near-interface V_P, fully strained (pseudomorphic) In₀.₅Ga₀.₅As on InP(001), 2.3 Å from interface 1 on the InP side, site with 4 In neighbors | TASK (remark: one site in one model; shallow levels aren't counted) | stable charge state at the VBM of In₀.₅Ga₀.₅As 1 e | stable charge state for the Fermi level at the In₀.₅Ga₀.₅As conduction band minimum -1 e